DFT results

Compound & Case & Theory & Remark & Result \\
\hline
interstitial oxygen near the interface between amorphous SiO2 and the underlying amorphous InGaZnO4 & within amorphous InGaZnO4 at 6.2 Å from interface 2, bonding changes from 1 In + 1 O + 1 Zn at charge +2 to 2 Ga + 1 In + 1 Zn at charge -2 & r2SCAN meta-GGA & one site in one model; a metastable level in HSE06; the glass itself may hold the carrier; includes a wider rearrangement of the stack; not converged with the cell's size; its depth differs with its charge; the same calculation in HSE06 missed its lab check & defect level (-1/-2) above E_V of a-InGaZnO4 0.70 eV \\
N on O's site with added H near the interface of amorphous Al2O3 on amorphous InGaZnO4 & 2.5 Å into the amorphous InGaZnO4 from interface 1 & HISS & one site in one model; a metastable level in HSE06; the same calculation in HSE06 missed its lab check & defect level (+1/0) above E_V of a-InGaZnO4 1.53 eV \\